formula  system  method  remark  smallest bond length d(Ru–Al) [Å]  longest Ru–Al bond length [Å]  shortest Ru-Ru bond distance [Å]  largest bonded Ru–Ru distance [Å]  bond length between surface Ru and adsorbate I [Å]
clean (110) surface of RuAl  surface Ru atom (bonded to 6 Al and 4 Ru, and to I of the adsorbate; level with the adsorbate-free surface's top heavy atom; one of 6 alike) beside reacted TiI4 (split into I3Ti (on Al and Ru) and I (on Al and Ru)), coverage 1.00 per nm²  r2SCAN+rVV10  other products may be lower  2.51  2.64  2.79  3.17  2.88